## 24R-carborundum, Li_{Si} (site 4 of 8), 12.5% Li
DFT-LDA results
remark: doubtful: the moment doesn't fit the electron count, so bands are partly filled on this k-mesh
calculated highest occupied to lowest unoccupied eigenvalue gap: 0.000 eV